Computed values

Within hybrid DFT (HSE06), a Zn atom occupying a Cd lattice site (site 3 of 4) in ordered CdSe0.5Te0.5 (space group Cm) (1 out of 16) is found to have a ΔE_sub of 0.0 eV. Within r2SCAN+SOC, Al substituting for Sn (site 2 of 4) in La3Ru2Sn7 (space group P2/m) (1 in 14) (remark: doubtful: it includes the strain energy of another functional's geometry) is found to have a ΔE_sub of 0.4 eV. Within DFT (LDA), Cs substituting for Ba in BaYAgTe3 (space group Cmcm) (1 in 6) (remark: doubtful: it includes the strain energy of another functional's geometry) is found to have a ΔE_sub of 2.0 eV. A Pt atom occupying a Ti lattice site in cubic strontium titanium trioxide (1 out of 8) was studied in DFT-PBEsol, where its ΔE_sub equals 8.1 eV. Within hybrid DFT (HSE06), In substituting for Pb (site 1 of 8) in Pb8S3Se3Te2 (space group Pm) (1 in 16) is found to have a ΔE_sub of 0.7 eV. A Ge atom occupying an As lattice site (next to 3 Ga and 1 In) in In3Ga4As2Sb5 (space group P1) (1 out of 4) was studied in DFT-PBEsol (remark: doubtful), where its ΔE_sub equals 0.7 eV. Within DFT (r2SCAN), a P atom occupying a N lattice site (site 3 of 3) in Ti6CN5 (space group P-3m1) (1 out of 20) is found to have a ΔE_sub of 4.2 eV. A Cu atom occupying an Ag lattice site in Mg-Ti-Au-Ag compound MgTiAuAg (space group F-43m) (1 out of 8) was studied in BEEF-vdW (remark: doubtful: it includes the strain energy of another functional's geometry), where its ΔE_sub equals -0.1 eV. Within DFT-PBEsol, a Ta atom occupying an Y lattice site in Mg-Y-Ag compound MgYAg6 (space group C2/m) (1 out of 4) is found to have a ΔE_sub of 2.3 eV. Within MACE-MPA-0 (machine-learned potential), Ge substituting for S in cinnabar (HgS) (space group P3221) (1 in 12) (remark: doubtful: it includes the strain energy of another functional's geometry) is found to have a ΔE_sub of 1.4 eV. A Ga atom occupying an Al lattice site in indium aluminum nitride In2AlN3 (space group P63mc) (1 out of 8) was studied in DFT (r2SCAN), where its ΔE_sub equals 1.7 eV. A Fe atom occupying an In lattice site in corundum-type diindium trisulfide (1 out of 16) was studied in hybrid DFT (HSE06), where its ΔE_sub equals 0.6 eV. Within DFT (r2SCAN), Cl substituting for O (site 3 of 4) in Ba2VO4 (space group P21/c) (1 in 16) is found to have a ΔE_sub of 2.6 eV. Within r2SCAN+D3(BJ), P substituting for Se (site 2 of 2) in Ba5SSe4 (space group Immm) (1 in 20) is found to have a ΔE_sub of 3.3 eV. An Ag atom occupying a Cu lattice site in Pt-Cu compound Pt7Cu (space group Fm-3m) (1 out of 4) was studied in DFT-PBEsol, where its ΔE_sub equals 0.5 eV. Mo substituting for As in Cu3AsS4 (space group P-43m) (1 in 4) was studied in DFT (r2SCAN), where its ΔE_sub equals -1.5 eV. Within GAM, a N atom occupying an O lattice site in scandium palladium oxide Sc3PdO (space group Cmcm) (1 out of 6) (remark: doubtful: it includes the strain energy of another functional's geometry) is found to have a ΔE_sub of 2.6 eV. Within mBEEF, Sb substituting for Ta in Ta2N (space group P-31m) (1 in 18) (remark: doubtful: it includes the strain energy of another functional's geometry) is found to have a ΔE_sub of 4.1 eV. A vanadium atom occupying a Si lattice site in α-cristobalite silicon(IV) oxide (1 out of 8) was studied in DFT-PBEsol, where its ΔE_sub equals 2.3 eV. Ge substituting for Al (site 2 of 3) in ScIn2Al3N6 (space group Cm) (1 in 9) was studied in hybrid DFT (HSE06) (remark: doubtful: it includes the strain energy of another functional's geometry), where its ΔE_sub equals 3.9 eV. Within SevenNet-0+D3(BJ) (machine-learned potential), a Pb atom occupying an In lattice site (site 2 of 7) in ordered In0.875Ga0.125Se0.75S0.25 (space group P3m1) (1 out of 21) is found to have a ΔE_sub of 0.6 eV. Ge substituting for Al in Y3Zn9Al2 (space group C2/m) (1 in 4) was studied in r2SCAN+SOC (remark: doubtful: it includes the strain energy of another functional's geometry), where its ΔE_sub equals 0.1 eV. S substituting for O in PNO (space group Cc) (1 in 12) was studied in DFT (r2SCAN), where its ΔE_sub equals 3.8 eV. Fe substituting for Be in zinc-blende BeSe (space group F-43m) (1 in 27) was studied in DFT (LDA) (remark: doubtful: it includes the strain energy of another functional's geometry), where its ΔE_sub equals 2.6 eV.